amorphous form of InGaZnO$_4$, Ga atom (with a share of the trapped electrons; neighbours O at 1.84, 1.88 and 1.89 Å; nearest metal In at 2.63 Å; 2.2 Å from the defect) at an O vacancy holding one H (charge -1; as H on metal; the missing O was bonded to 1 In and 3 Ga; nearest metals Ga at 2.0 Å, Ga at 2.2 Å, Ga at 2.5 Å, In at 2.5 Å and In at 2.9 Å) by LAK on r2SCAN geometries (remark: such values missed their lab check; a learned potential made the glass; metals trap two of the electrons, and in HSE06 such forms are almost never as stable as charge +1) -> nuclear quadrupole coupling constant C_Q of ⁷¹Ga -14.7 MHz, η$_Q$ 0.27
amorphous form of Ga$_2$O$_3$, Ga atom (bonded to 4 O at 1.83 to 1.89 Å) (the lower in coupling of 2 such), defect-free, quenched sample 2 by r2SCAN with semicore states (remark: such values missed their lab check; a learned potential made the glass) -> nuclear quadrupole coupling constant C_Q of ⁷¹Ga 12.7 MHz